NiLaAs [I4₁md, No. 109] / DFT (r2SCAN) / wavelength (dip in reflectance): 410 nm / reflectance (dip in reflectance): 33 %
CrMo₂Ge [P4₂/mmc, No. 131] / DFT (r2SCAN) / wavelength (dip in reflectance): 430 nm / reflectance (dip in reflectance): 53 %
Rh₂CoCr [Pmmm, No. 47] / DFT (r2SCAN) / wavelength (dip in reflectance): 410 nm / reflectance (dip in reflectance): 60 %
Al₇GaLa₂ [P-4m2, No. 115] / DFT (r2SCAN) / wavelength (dip in reflectance): 520 nm / reflectance (dip in reflectance): 58 %
Zn₂Ag₄Sr₃ [C2/m, No. 12] / DFT (r2SCAN) / wavelength (dip in reflectance): 680 nm / reflectance (dip in reflectance): 62 %
PdRhTa [I4mm, No. 107] / DFT (r2SCAN) / wavelength (dip in reflectance): 610 nm / reflectance (dip in reflectance): 43 %
LaMg2Ni2 [I4/mmm] / DFT (r2SCAN) / wavelength (dip in reflectance): 530 nm / reflectance (dip in reflectance): 58 %
InNi₄La₂As₃ [P-4m2, No. 115] / DFT (r2SCAN) / wavelength (dip in reflectance): 720 nm / reflectance (dip in reflectance): 42 %